Computed values

Q: What does HSE06 give for a nearest-neighbor F(O)–Ca(La) pair in rhombohedral lanthanum aluminate?
A: The association energy for p-type limit, E_F = E_v (positive if bound) is 0.03 eV, the association energy for E_F = E_v + E_g/2 (positive if bound) is 0.28 eV and the association energy for n-type limit, E_F = E_c (positive if bound) is 0.28 eV.